Compound; Symmetry; Case; Theory; Remark; Result
natrite (sodium carbonate); -; +3% uniaxial strain along [001]; mBJ; -; conduction-band effective mass 3.42 mₑ
HfGe2SiO8; Pm; -; MACE-MPA-0 (machine-learned potential); -; mean atomic volume 10 Å³/atom
L12-ordered Cu3Ag; -; -; TPSS; doubtful; avg. Fermi velocity v_F 8.716 10⁵ m/s
Gd2Ru5In9; I4/mmm; -; PBE+U; -; E_form -0.1 eV atom⁻¹
AlCu; R-3m; +1.6% biaxial strain in the (10-10) plane; EAM (force field); -; "strain energy E_s 4.164 meV atom⁻¹; average of the two in-plane principal stresses (tension taken as positive) 3.102 GPa"
RhCo4; R-3m; +1.5% uniaxial strain along [0001]; GGA-PBEsol; -; mean atomic volume 11 Å³/atom
dihafnium silicide; I4/mcm; -; PET-OMat-S (machine-learned potential); -; mean atomic volume 19 Å³/atom
InScN2; Pna21; -1.2% uniaxial strain along [100]; PET-OMAD-S (machine-learned potential); -; "strain energy E_s 0.691 meV atom⁻¹; uniaxial stress (tension positive) -1.311 GPa"
YMn4Co3O12; Im-3; -; PBE+U; -; E_form -1.9 eV atom⁻¹
LiGaMo2O8; P-1; -; r2SCAN+SOC; doubtful; m_h* (harmonic average over directions) 6.159 mₑ
lanthanum monogermanide; Cmcm; -; GGA-PBEsol; -; E_form -0.5 eV atom⁻¹
chalcopyrite zinc silicon arsenide; -; -3% biaxial strain in the (100) plane; GGA-PBE; -; m_h* (harmonic average over directions) 0.161 mₑ